DFT results

Crystal & Symmetry & Method & Result \\
\hline
Cs₂Se₃ & Cmc2₁ & r2SCAN+rVV10 & electron occupation of the 5p subshell per cesium atom 6.0; barycentre of the filled part of the Cs 5p band referenced to the valence band edge Ev -8.32 eV; electron occupation of the 4p subshell per selenium atom 4.6; barycentre of the filled part of the Se 4p band referenced to the valence band edge Ev -2.15 eV \\
Tl₃I₂Br & Immm & r2SCAN shifted to the HSE06 gap+SOC & long-wavelength refractive index 2.41; electronic part of the relative permittivity (εel) 5.82; refractive index n (λ = 589 nm) 2.70; double refraction at long wavelengths 0.004; birefringence at 589 nm 0.007; energy at which direct absorption first reaches 1 per micrometre 2.29 eV \\
CuAgNa₂F₈ & P1̄ & r²SCAN & first-neighbor distance r(Cu–F) 1.76 angstrom; first-neighbor distance r(Ag–F) 1.92 angstrom; first-neighbor distance r(Na–F) 2.26 angstrom \\
IrNa₂TeO₆ & R3 & r²SCAN & energy above the hull (EAH) 23 meV/atom; atomization energy per atom 4.21 eV per atom; crystal density 6.05 g/cm3; formation energy per atom including spin-orbit coupling -1.357 eV per atom \\
Rh₅Cr₃ & Amm2 & r²SCAN & d ln M/d ln V 1.46; modulus of hydrostatic compression 207 GPa \\
UPdGa & P-62m & r²SCAN & electron occupation of the 6d subshell per uranium atom 2.6; barycentre of the filled part of the U 6d band referenced to the Fermi energy -2.75 eV; electron occupation of the 5f subshell per uranium atom 3.0; barycentre of the filled part of the U 5f band referenced to the Fermi energy -0.61 eV; electron occupation of the 4d subshell per palladium atom 9.0; barycentre of the filled part of the Pd 4d band referenced to the Fermi energy -4.04 eV \\
Co₂Sm₃Ge₄ & C2/m & r²SCAN & second-order elastic constant C46 7.0 GPa \\
BiAcCs₂S₄ & P2/m & r2SCAN+rVV10 & hole effective mass along the a axis 0.41 m0; out-of-plane hole effective mass (⊥ ab) 2.0 m0; mh* along b 2.4 m0 \\
Na₂H₂P₂O₇ & Fddd & r²SCAN & crystal density 2.58 g/cm3 \\
CoFe₅ & P4/mmm & r²SCAN & average volume of iron atoms by Bader partitioning 11.5 Å^3; average volume of cobalt atoms by Bader partitioning 11.9 Å^3 \\
TaScMn₂O₆ & P2₁/c & r2SCAN+U & B/G 2.04; longitudinal sound velocity 6.86 km/s; transverse wave speed cT 3.73 km/s; average speed of sound 4.16 km/s; θ_Debye 553 K; κ_min 1.6 W/m·K \\
NiCsAsO₄ & R3̄ & HSE & largest magnitude of the magnetisation integrated over one Ni-centred atomic sphere 1.73 Bohr magnetons \\